First-principles data

Formula  Symmetry  Case  Functional  Remark  Result
C<sub>4</sub>H<sub>5</sub>NO<sub>4</sub>S  P-1, triclinic  -1% biaxial strain in the (100) plane  r2SCAN+D3(BJ)  -  energy relative to the unstrained cell 0.086 meV/atom; mean in-plane stress, positive in tension -0.136 GPa
InGaZnO<sub>4</sub>  R3m, rhombohedral  +3% shear strain between [11-20] and [1-100]  DFT-PBEsol  -  energy relative to the unstrained cell 1.792 meV/atom; shear stress 1.674 GPa
MgHg2S3  Cc  +2.4% uniaxial strain along [010]  DFT-PBEsol  -  energy relative to the unstrained cell 1.998 meV/atom; uniaxial stress, positive in tension 1.120 GPa
Cd<sub>3</sub>Zn<sub>2</sub>Te<sub>5</sub>  Cm, monoclinic  -1.6% biaxial strain in the (100) plane  PET-OMAD-S (machine-learned potential)  -  energy relative to the unstrained cell 3.414 meV/atom; mean in-plane stress, positive in tension -1.103 GPa
CdHgSSe  Ima2, orthorhombic  +3% biaxial strain in the (001) plane  DFT-r2SCAN  -  energy relative to the unstrained cell 5.757 meV/atom; mean in-plane stress, positive in tension 1.129 GPa
TiVCSi  P-3m1, trigonal  -2.4% uniaxial strain along [0001], other dimensions held  PET-OMAD-S (machine-learned potential)  -  energy relative to the unstrained cell 7.486 meV/atom; uniaxial stress, positive in tension -8.594 GPa
Bi<sub>2</sub>Se  P-3m1, trigonal  +1.5% shear strain between [11-20] and [1-100]  rev-vdW-DF2  doubtful: the k-mesh, or the interpolation on it, may be too coarse  energy relative to the unstrained cell 0.595 meV/atom; shear stress 0.383 GPa
PdIn2Br4Cl2  I4/mmm  -0.5% uniaxial strain along [001]  DFT (LDA)  -  energy relative to the unstrained cell 0.129 meV/atom; uniaxial stress, positive in tension -0.055 GPa